Calculated properties

1. reduced-density amorphous InGaZnO4 (ρ = 4.75 g cm⁻³), O atom (bonded to 2 Ga and 1 Zn; 2.84 Å from the defect) at interstitial H (charge -1; as H on metal; nearest metals Ga at 1.6 Å, Ga at 3.3 Å, Zn at 3.5 Å, Zn at 3.5 Å and Ga at 3.6 Å): r2SCAN (remark: not checked against measurements; a learned potential made the glass; usually not the lowest form at this charge; includes a lasting rearrangement of the glass; without the cell's charged background, about 0.2 eV higher per unit of positive charge; with the core hole its sign may differ) initial-state O 1s binding energy relative to the average for oxygen in the defect-free film -0.30 eV, O 1s binding energy shift in the initial-state approximation, relative to the same atom without the defect 0.02 eV